MACE-MPA-0 (machine-learned potential) gives CuZn4O5 (copper zinc oxide) (space group R3m) a volume of 12 Å³/atom.

DFT (LDA) gives CuSnAl (space group Fmmm) a volume of 17 Å³/atom.

DFT-PBEsol predicts that WCo intermetallic (space group R-3m) has a volume of 13 Å³/atom.

DFT-PBE predicts that Na2LiCo3O6 (sodium lithium cobalt oxide) (space group C2/m) (-1.5% biaxial strain in the (001) plane) has a volume of 9 Å³/atom.

GFN1-xTB (tight binding) gives ordered Zr0.25Ti0.75N (space group Imma) a volume of 9 Å³/atom.

MACE-MPA-0 (machine-learned potential) predicts that ordered In0.5Ga0.5N (space group R3m) has a volume of 14 Å³/atom.

DFT-PBE gives LiAgTa2O6 (lithium silver tantalum oxide) (space group R32) a volume of 12 Å³/atom.

DFT-PBE gives Li2MgSb2O7 (space group I4/mmm) a volume of 12 Å³/atom.